We ran hybrid DFT (HSE06) on a Ti–vacancy defect pair (Ti_Hf–v_O) in monoclinic hafnium(IV) oxide (No. 14) (charge 0, spin 1, on the O site with 3 Hf at a mean 2.08 Å, about C1 symmetry, nucleus: O with 3 Hf at 2.05 to 2.10 Å, 3.65 Å from the atom with the most spin) and found that its ¹⁷O HFC principal value Aii (lowest in magnitude) is -2.65 MHz, its oxygen-17 hyperfine interaction tensor eigenvalue with the middle absolute value is -2.71 MHz, its largest-magnitude principal value of the ¹⁷O hyperfine tensor is -6.54 MHz and its core contribution to the ¹⁷O Fermi contact term is 0.86 MHz.
We ran hybrid DFT (HSE06) on an oxygen divacancy (v_O–v_O) in α-aluminum(III) oxide (No. 167) (charge +1, spin 1/2, about Ci symmetry, nucleus: O with 4 Al at 1.83 to 2.01 Å, 3.57 Å from the atom with the most spin, mean of 2 alike) and found that its ¹⁷O HFC principal value Aii (lowest in magnitude) is -6.18 MHz, its oxygen-17 hyperfine interaction tensor eigenvalue with the middle absolute value is -6.25 MHz, its largest-magnitude principal value of the ¹⁷O hyperfine tensor is -11.1 MHz and its core contribution to the ¹⁷O Fermi contact term is 1.09 MHz.
When Ir at the Si position in low quartz (silicon(IV) oxide) (charge -3, spin 1, about C1 symmetry, nucleus: O with 1 Si at 1.56 Å and 1 Ir at 2.00 Å, 2.0 Å from the atom with the most spin) is calculated with hybrid DFT (HSE06) (remark: the ground state is unsure), the ¹⁷O HFC principal value Aii (lowest in magnitude) is 4.91 MHz, the oxygen-17 hyperfine interaction tensor eigenvalue with the middle absolute value is 6.03 MHz, the largest-magnitude principal value of the ¹⁷O hyperfine tensor is -8.68 MHz and the core contribution to the ¹⁷O Fermi contact term is 3.63 MHz.